Calculated properties

formula	space group	functional	remark	result
orthorhombic Co1 Cu1 Pt1 S4	Imma	HSE06 + spin-orbit coupling	-	S (undoped, τ ∝ 1/DOS, 600 K) -768 uV/K; S (undoped, τ ∝ 1/DOS, 900 K) -530 uV/K
TiP-type HfAs	-	HSE06 + spin-orbit coupling	-	S (undoped, τ ∝ 1/DOS, 300 K) -7 uV/K
YWC2	Pnma	r2SCAN + spin-orbit coupling	The undoped crystal's own electrons and holes change the coefficient by 10 μV/K or more up to 10²¹ per cm³ at 300 K, up to 10²¹ at 600 K and up to 10²¹ at 900 K, and the second set's often at heavier doping and lower temperature too. Those values, of which some even have their sign reversed, hang on the overlap, and on giving electrons and holes the same relaxation time. r2SCAN can close a real gap. HSE06 gives these bands no gap	S (undoped, τ ∝ 1/DOS, 600 K) 15 uV/K; S (undoped, τ ∝ 1/DOS, 900 K) 12 uV/K
orthorhombic iron tetraphosphide	C222<sub>1</sub>	HSE06 + spin-orbit coupling	-	S (undoped, τ ∝ 1/DOS, 900 K) -343 uV/K
LaCuMg2S4	Cmcm	HSE06 + spin-orbit coupling	-	S (undoped, τ ∝ 1/DOS, 900 K) -1037 uV/K
Ag2SnF6	P42/mnm	r2SCAN + spin-orbit coupling	The undoped crystal's own electrons and holes change the coefficient by 10 μV/K or more up to 10¹⁸ per cm³ at 900 K, and the second set's often at heavier doping and lower temperature too. Those values hang on the gap, and on giving electrons and holes the same relaxation time. r2SCAN usually makes a gap too narrow. HSE06 gives these bands a gap of 3.17 eV; The holes are so heavy that they may hop rather than move in bands, which the calculation assumes	S (undoped, τ ∝ 1/DOS, 900 K) -879 uV/K
beta-GaSe	P63/mmc	HSE06 + spin-orbit coupling	-	S (undoped, τ ∝ 1/DOS, 900 K) 308 uV/K
vacancy-ordered double perovskite rubidium hexabromopalladate	Fm-3m	HSE06 + spin-orbit coupling	-	S (undoped, τ ∝ 1/DOS, 600 K) -989 uV/K; S (undoped, τ ∝ 1/DOS, 900 K) -679 uV/K
tetragonal Ba5 O1 Sb2 Se1	P4/mmm	HSE06 + spin-orbit coupling	-	S (undoped, τ ∝ 1/DOS, 600 K) -193 uV/K; S (undoped, τ ∝ 1/DOS, 900 K) -128 uV/K
orthorhombic Bi2 Ca1 Sr1 Zn1	Cmc2<sub>1</sub>	r2SCAN + spin-orbit coupling	The undoped crystal's own electrons and holes change the coefficient by 10 μV/K or more up to 10¹⁹ per cm³ at 300 K, up to 10²⁰ at 600 K and up to 10²⁰ at 900 K, and the second set's often at heavier doping and lower temperature too. Those values, of which some even have their sign reversed, hang on the overlap, and on giving electrons and holes the same relaxation time. r2SCAN can close a real gap. HSE06 gives these bands no gap	S (undoped, τ ∝ 1/DOS, 600 K) -6 uV/K
trigonal Mg5 Sb4 Sr1	P-3m1	HSE06 + spin-orbit coupling	-	S (undoped, τ ∝ 1/DOS, 600 K) 304 uV/K; S (undoped, τ ∝ 1/DOS, 900 K) 102 uV/K
Ga2S3	R-3m	HSE06 + spin-orbit coupling	-	S (undoped, τ ∝ 1/DOS, 600 K) -841 uV/K; S (undoped, τ ∝ 1/DOS, 900 K) -568 uV/K
tetragonal Au1 La1 Sb2	P4/nmm	HSE06 + spin-orbit coupling	-	S (undoped, τ ∝ 1/DOS, 300 K) -29 uV/K; S (undoped, τ ∝ 1/DOS, 600 K) -46 uV/K
orthorhombic Ag1 Ba1 S1 Sc1 Se2	Cmcm	HSE06 + spin-orbit coupling	-	S (undoped, τ ∝ 1/DOS, 900 K) -9 uV/K
tetragonal Bi2 O1 S1 Sr5	P4/mmm	r2SCAN + spin-orbit coupling	The undoped crystal's own electrons and holes change the coefficient by 10 μV/K or more up to 10¹⁸ per cm³ at 900 K, and the second set's often at heavier doping and lower temperature too. Those values hang on the gap, and on giving electrons and holes the same relaxation time. r2SCAN usually makes a gap too narrow. HSE06 gives these bands a gap of 0.90 eV	S (undoped, τ ∝ 1/DOS, 300 K) 376 uV/K
c-titanium(IV) sulfide	-	HSE06 + spin-orbit coupling	-	S (undoped, τ ∝ 1/DOS, 300 K) -161 uV/K; S (undoped, τ ∝ 1/DOS, 600 K) -123 uV/K; S (undoped, τ ∝ 1/DOS, 900 K) -100 uV/K